Calculated properties

MACE-MPA-0 (machine-learned potential) predicts that ordered ZnS₀.₅Te₀.₅ (#160) (+0.75% strain applied along the [0001] axis) (remark: without LO-TO splitting) has a top zone-centre optical mode of 256 cm⁻¹.
PBE predicts that Cd₂AsCl (#156) ((0001) plane strained biaxially by -1.2%) (remark: without LO-TO splitting) has a top zone-centre optical mode of 217 cm⁻¹.
PET-OMat-S (machine-learned potential) gives NbMo (#221) (remark: without LO-TO splitting) a top zone-centre optical mode of 248 cm⁻¹.
PBE gives fluorite-type Al₂Cu (remark: without LO-TO splitting) a top zone-centre optical mode of 271 cm⁻¹.